ordered Zr₂Ni₄Al₀.₅Ga₀.₅Sb (C2/m) by DFT (r2SCAN) -> ΔEf -0.6 eV/atom
Ru4Rh (P-3m1), (10-10) surface, 9.3 Å film by DFT (r2SCAN) -> DOS near EF (about ±0.2 eV) 1.250 states/eV per atom
CuTi₃ (Pm3̄m), vanadium-for-Ti substitution, 1 out of 24 by DFT (r2SCAN) -> substitution energy E_sub 0.1 eV
TiZrSi (P31m), neutral Si monovacancy (next to 6 Ti and 3 Zr), 27-atom simulation cell, with respect to the elemental phases by r2SCAN-L (remark: doubtful: it includes the strain energy of another functional's geometry) -> defect formation enthalpy ΔHf 4.2 eV